{"formula": "ZB GaAs", "case": "Hg-on-Ga substitution, charge -1", "xc": "DFT-r2SCAN", "remark": "such values missed their lab check, which had only other elements; one k-point can split like atoms by about 0.3 eV", "initial-state Ga 2p binding-energy shift from the perfect crystal (mean over 12 atoms 4.0 Å from the defect's centre) [eV]": -0.31}
{"formula": "pristine (101) facet of anatase TiO₂", "case": "Cl atom (bonded to Si, and to Ti of the surface) of intact adsorbed SiMe3Cl, coverage 0.86 per nm²", "xc": "PBEsol ΔSCF on r²SCAN+rVV10 geometries", "remark": "not checked against measurements; at best metastable, as a reacted form is lower", "core-level Cl 2p3/2 binding-energy shift (relative to Cl bonded to Si in gaseous SiMe3Cl) [eV]": -0.23}